Calculated properties

CdSn4Se5 (I4/m), (110) surface, 13.2 Å film | HISS (remark: doubtful: it includes the strain energy of another functional's geometry) | specific surface energy: 0.12 J m-2
Nb4VIr5 (P4/mmm), (110) surface, 8.0 Å film | SevenNet-0 (machine-learned potential) | specific surface energy: 1.94 J m-2